DFT results

BaGdCo2O5 (P4/mmm, #123) was studied in r2SCAN+U, where its Co–O nearest-neighbor distance equals 1.97 angstrom, its Gd–O nearest-neighbor distance equals 2.42 angstrom and its Ba–O nearest-neighbor distance equals 2.75 angstrom.
the RbLiBr2 (001) surface (Cmcm, #63) (half a plane of Br termination above RbLiBr, from the bulk band edges) was studied in r2SCAN+rVV10, where its E_vac − E_CBM equals 2.4 eV.
Within DFT (r2SCAN), the (110) surface of Ca3BN3 (P4/mmm) (ending in Ca3BN3 over Ca3BN3, from the bulk band edges) is found to have an IP of 2.6 eV.
Within hybrid DFT (HSE06), a hydrogen interstitial defect in Li5TaO5 (C2/m, #12) is found to have a (-/+) level relative to the valence band maximum of 3.30 eV and a (-/+) level's depth below the conduction band minimum of 2.06 eV.
the melilite-type Ca2CoSi2O7 (110) surface (Ca termination above 2 O, from the bulk band edges) was studied in r2SCAN+U, where its E_vac − E_CBM equals 1.5 eV.
Within r2SCAN with HSE06 band edges, an oxygen vacancy in Sc2O2S (P6_3/mmc, #194) (remark: further charges may be stable) is found to have a ZPL position for electron capture by a center of charge +2 of 1.66 eV, a lattice reorganization energy λ (e⁻ capture, initial q = +2) of 0.55 eV, a mean phonon energy ħω for electron capture at q = +2 of 47 meV, a lower-bound Huang-Rhys factor for capture of an electron by the defect with charge +2 of 11.9, a classical CC-diagram barrier to nonradiative electron trapping by a defect of charge +2 of 0.55 eV and an emission peak energy for radiative electron capture in charge state +2 of 1.11 eV.
The complex formed by a lithium interstitial defect and a silicon vacancy in alpha-quartz SiO2 was studied in hybrid DFT (HSE06) (remark: the atom fills the vacancy; v_Si–Li_i(-3) may not be converged; shallow levels aren't counted), where its lowest stable charge state equals -3 e.
A nitrogen-for-selenium substitution in Sc2SeS2 (Immm, #71) (in the growth that favours it most) was studied in r2SCAN with HSE06 band edges (remark: further charges may be stable), where its defect formation energy at the valence band maximum (q = +1) equals 3.69 eV, its defect formation energy at the valence band maximum (q = 0) equals 3.50 eV and its defect formation energy at the valence band maximum (q = -1) equals 3.65 eV.
Diffusion of magnesium-site sodium via magnesium vacancies in rocksalt MgO (q = -3) was studied in hybrid DFT (HSE06) (remark: The guest and the vacancy have formal charges of one sign, so they may repel, and be kept together only by the definition), where its migration energy (Em) for three-dimensional transport equals 1.68 eV and its highest transition state energy for dopant hopping equals 1.68 eV.
A statistically disordered mixed crystal of Ti0.897Zr0.103S2 (P-3m1, #164) was studied in hybrid DFT (HSE06), where its Ec(k ≈ (0, 0.35, 0.33)) − E_VBM equals 0.93 eV.
Within DFT (r2SCAN), the Sr4MgZn (100) surface (P4/mmm, #123) (Sr2Mg termination above Sr2Zn) is found to have a work function of 2.9 eV.
Within r2SCAN+rVV10 with HSE06 band edges, a praseodymium-for-calcium substitution in Ca8AsP3I4 (R-3m, #166) (site 6c at 0 0 0.27, in the growth that favours it most) (remark: further charges may be stable) is found to have a defect formation energy at the valence band maximum (q = +1) of -1.45 eV and a defect formation energy at the valence band maximum (q = -2) of 6.06 eV.